DFT-HSE06 run on beta-Si3N4 (space group P63/m), (Ge_Si–C_Si) defect complex, charge -1, spin 1/2, about C1 symmetry, nucleus: Si with 4 N at 1.73 to 1.75 Å, 2.71 Å from the atom with the most spin finished: Voronoi spin population of the atom = 0.016 electrons, Ns↑ − Ns↓ in the atom's PAW sphere = 0.002 electrons, local p-channel spin population (PAW-sphere projection) = 0.005 electrons, d contribution to the site's PAW-sphere spin magnetisation = 0.003 electrons
rev-vdW-DF2 run on CH3CHI on I/Rh(111) at an I precoverage of 5.0 atoms/nm², 1.01 nm² cell (remark: this method missed its lab check on clean surfaces) finished: ΔE_form with CH4, HI and H2 gases as the energy reference = 1.30 eV
r2SCAN+rVV10 run on SiO2 (amorphous, Si:OH = 6:1, model formula Si36O75H6), reaction Si-OH + CH3OH → Si-OCH3 + H2O of one molecule with one Si-OH bond, at one 1.61 Å bond picked for a low transition state, with the attacked Si bonded to 4 O, and the leaving O to 1 H and 1 Si at an angle of 121° to the bond, with the molecule beside it, before it reacts (remark: the glass is a bond-switching model) finished: leaving-group distance d(Si–O_lg) at the attacked Si = 1.61 angstrom, Si–O_mol distance at the attacked Si = 3.10 angstrom, distance between the attacking molecule's oxygen and the transferring hydrogen = 0.97 angstrom, r(leaving O···transferred H) = 2.60 angstrom
rev-vdW-DF2 run on amorphous SiO2 slab bearing 4.1 OH per square nanometer of surface, band of the Si-O stretch of O bonded to Hf and Si (one mode per cell) at the reacting site before the step O-H* + O-Hf(OH)3* → (O)2Hf(OH)2* + H2O (earlier: HfCl4 binds at O-H and loses Cl as HCl, then H2O replaces the grafted group's Cl with OH, releasing HCl (three times)), 1.5 nm² cell (remark: one small patch, and a learned potential made the glass) finished: mean bond length ⟨r⟩ of the stretching bonds = 1.590 angstrom
RPBE on r2SCAN geometries run on (110) surface of molybdenum, initially bare, with 14.3 hydrogen atoms added per square nanometer, recoil ejection of MoH from the surface, kick along the outward normal to the group MoH as a whole with ligands that it shared with its neighbours, which has 10 Mo-Mo, 2 Mo-H and 2 H-Mo bonds to the surface and whose Mo lies 1.08 Å below the highest atom, 0.84 nm² cell at 0 K (remark: the same calculation in r2SCAN missed its lab check on differences between elements' cohesive energies) finished: unrelaxed removal energy of neutral MoH (all atoms fixed) = 7.85 eV
r2SCAN+rVV10 run on hydroxylated monoclinic HfO2(-111), with 2.3 terminal OH and 2.3 bridging OH per nm², loss peak (mostly the O-H stretch of OH bonded to Hf) in the infrared difference spectrum (after less before, reacting groups only, field normal to the surface, 20 cm-1 line width) of the step O-H* + SiCl4 → O-SiCl3* + HCl, 1.3 nm² cell (remark: not checked against measurements; the product may have lower forms) finished: per-cell reduction in infrared intensity IIR, from peak height as a single-line equivalent = 13 km/mol
harmonic transition-state theory on RPBE//rev-vdW-DF2 run on elementary step WOCl4* → WCl4* + O* on tetragonal WSi2(112) (Si termination) with CH3 pre-adsorbed at 4.8 per nm², 1.24 nm² cell (remark: may be too fast, as any rise to the separated fragments isn't counted) finished: log₁₀ of the reaction probability per gas-surface collision at 300 °C, without blocking by the layer = -25.5
DFT-r2SCAN run on cubic CoSi2 (space group Fm-3m), fluorite-type structure, in shear on (110) along [1-10], other stresses relaxed finished: length of the most stretched Si–Si bond at 17.5% shear strain = 2.941 angstrom
DFT-r2SCAN run on a-In–Ga–Zn–O with cation ratio In:Ga:Zn = 3:1:2, O atom (bonded to 3 In and 1 Zn; 3.53 Å from the defect) at an O vacancy holding one H (charge +1; as H on metal; the missing O was bonded to 3 In and 1 Ga; nearest metals Ga at 1.9 Å, In at 2.2 Å, In at 2.3 Å, In at 2.7 Å and Zn at 3.0 Å) (remark: such values missed their lab check; a learned potential made the glass) finished: C_Q (e²qQ/h) of ¹⁷O = -3.28 MHz, η (EFG) = 0.15
PBEsol ΔSCF on HSE06 geometries run on o-Hf0.5Zr0.5O2(100)/a-SiO2 heterostructure, Si atom (bonded to 3 O at 1.60 to 1.68 Å and 1 Si at 2.34 Å; 3.3 Å from the defect's centre; 1.2 Å into the amorphous SiO2 from the interface) at an O vacancy with added Cl (charge -1; 0.1 Å into the amorphous SiO2 from the interface) in a stack (remark: atoms' shifts narrowly missed their lab check; one small model of the interface; the alloy is an ordered stand-in; includes a wider rearrangement of the stack; atoms move off their sites; the frozen core made Si's shifts 12% too large in test molecules) finished: Si 2p CLS vs. the same atom with the defect absent = -0.91 eV, Si 2p ΔBE, initial-state part (with defect minus without, same atom) = -0.54 eV, final-state (screening) contribution to the Si 2p binding energy shift relative to the same atom in the defect-free structure = -0.37 eV
RPBE//r2SCAN+rVV10 run on (10-10) surface of GaN with one NH2 group on each outermost gallium atom and one hydrogen atom on each outermost nitrogen atom, reaction N-Ga(NMe2)2* + NH3 → N-Ga(NH2)(NMe2)* + HNMe2 (co-reactant's ligand exchange; following N-H* + Ga(NMe2)3 → N-Ga(NMe2)2* + HNMe2; the grafted Ga is bonded to one NH and one NH2 of the surface), 0.99 nm² cell (remark: not checked against measurements) finished: pre-reaction adsorption energy (negative = energetically favorable) = -0.18 eV, E(separated products) − E(separated reactants) = 0.21 eV, reaction energy ΔE at the best site sampled, with reactants and products at infinite separation = -0.48 eV, energy change on going from infinitely separated reactants to surface-bound products, before any desorb = 0.07 eV, energy change on desorption of the product molecule (adsorbed → gas) = 0.14 eV
DFT-HSE06 run on tetragonal (P42/nmc) phase of Hf0.5Zr0.5O2 with cation-site Gd on 12.5% of cation sites and anion-site F on 6.25% of anion sites, stress-free, one quasi-random Hf14Zr14Gd4O60F4 cell (remark: not checked against measurements; the tetragonal cell is distorted, and is tetragonal only on average; 4f levels left out) finished: theoretical band gap (counting any defect levels) = 5.80 eV
transition-state theory with Eckart tunneling on PBE0-D3(BJ)//ωB97X-D3(BJ) run on exchange reaction SiH(CH3)2(N(CH3)2) (g) + BH3 (g) → SiH2(CH3)(N(CH3)2) (g) + BH2CH3 (g) (remark: not checked against measurements; the pair may be trapped as a complex) finished: base-10 logarithm of the limiting high-pressure rate constant k∞ in cm³ molecule⁻¹ s⁻¹ at 100 °C = -17.6, base-10 logarithm of the limiting high-pressure rate constant k∞ in cm³ molecule⁻¹ s⁻¹ at 200 °C = -16.9, base-10 logarithm of the limiting high-pressure rate constant k∞ in cm³ molecule⁻¹ s⁻¹ at 300 °C = -16.4, base-10 logarithm of the limiting high-pressure rate constant k∞ in cm³ molecule⁻¹ s⁻¹ at 400 °C = -16.1
HSE06-D3//r2SCAN+rVV10 run on CF2 on the fully Si–OH terminated Si(111) surface, coverage 0.87 per nm², reacted: its C on 2 Si, inserted into a surface bond, and in the surface 1 Si-Si bond opened (remark: not checked against measurements; an idealized termination; other products may be lower) finished: E_ads for reactive adsorption from the gas phase (negative if exothermic) = -1.45 eV
DFT-r2SCAN run on zircon-type HfSiO4, (Ti_Hf–B_Si) defect complex, charge -1, C2v symmetry, local vibrational mode: the 4th highest of 4, mostly of atoms other than the defect's B, in a phonon gap finished: proportion of the vibrational mode's kinetic energy carried by an O neighbour 1.52 Å away from the B of the defect (greater share of 2 such neighbours) = 0.27, kinetic energy distribution (KED) fraction for the more weakly contributing of 2 O atoms located 1.52 Å from the defect B = 0.27, proportion of the vibrational mode's kinetic energy carried by an O neighbour 1.48 Å away from the B of the defect (greater share of 2 such neighbours) = 0.17, kinetic energy distribution (KED) fraction for the more weakly contributing of 2 O atoms located 1.48 Å from the defect B = 0.17, kinetic energy distribution (KED) fraction for the B atom in the defect = 0.05
r2SCAN+rVV10 run on Cl adsorbed on clean Pd(100), coverage 9.9 nm⁻², 1.21 nm² cell (remark: its electronic state is in doubt; r2SCAN+rVV10's magnetism here may be an artefact) finished: total number of ruptured back bonds in the cell = 0